Calculated properties

amorphous HfO₂ with 6.7 OH per 100 Å² of surface, full inhibitor layer of HCOOH (bound by HCOOH + OH* → CHO2* + H2O), supercell area 1.19 nm², surface density 6.7 molecules per nm²
functional: r2SCAN+rVV10
remark: this method missed its lab check on layers' densities and losses; one patch of a glass that a learned potential made
average energy change of the reaction per molecule: -0.36 eV
reaction energy of re-inserting the least stable molecule into the layer: 0.20 eV

the gas-phase ion-pair formation e⁻ + HfCl3(OtBu) → HfCl3⁻ + OtBu⁺ (rearranged) + e⁻
functional: PBE0-D3(BJ)//ωB97X-D3(BJ)
remark: not checked against measurements
thermodynamic threshold (T = 0 K): 10.08 eV